Simulation summary

Crystal, Symmetry, Case, Functional, Remark, Energy of formation [eV]
Sc5GaN6, No. 6, "neutral Ga_i, 24-atom cell, from the pure elements", SCAN, doubtful: it includes the strain energy of another functional's geometry, 4.57